First-principles data

| compound | symmetry | case | functional | result |
|---|---|---|---|---|
| W3MoSe8 | Pmm2 | 1.5 GPa | PBE+D3(BJ) | directional harmonic mean hole mass ⟨1/mh*⟩⁻¹ 0.821 m0 |
| Mg5ZnO6 | C2/m | ε_biax = +1% in the (001) plane | PBE | directional harmonic mean hole mass ⟨1/mh*⟩⁻¹ 1.691 m0; energy relative to the unstrained structure 1.922 meV atom⁻¹; average in-plane stress (tensile positive) 3.420 GPa |
| AgAlSeS | I2_12_12_1 | - | PBEsol+D3 | directional harmonic mean hole mass ⟨1/mh*⟩⁻¹ 0.985 m0 |
| Pb2HfTiO6 | P4mm | - | PBEsol | directional harmonic mean hole mass ⟨1/mh*⟩⁻¹ 0.504 m0 |
| K3NaSe2O6 | P-3 | - | MS2 | directional harmonic mean hole mass ⟨1/mh*⟩⁻¹ 2.321 m0 |
| Cs2Te3 | Cmc2_1 | strained +0.75% in shear between [100] and [010] | r2SCAN | directional harmonic mean hole mass ⟨1/mh*⟩⁻¹ 1.280 m0; energy relative to the unstrained structure 0.059 meV atom⁻¹; τ 0.054 GPa |
| M'-YTaO4 | P2/c | 7.5 GPa | BLYP | directional harmonic mean hole mass ⟨1/mh*⟩⁻¹ 1.880 m0 |
| SiGe | Cm | - | LDA | directional harmonic mean hole mass ⟨1/mh*⟩⁻¹ 0.122 m0 |